Calculations on CuFSSr (space group #129) with BSE on r2SCAN yield a X-ray linear dichroism (XLD) at the sulfur K edge of 0.18 Mb and a redshift of the first sulfur K-edge peak from the conduction band onset by the Bethe-Salpeter equation of -0.2 eV.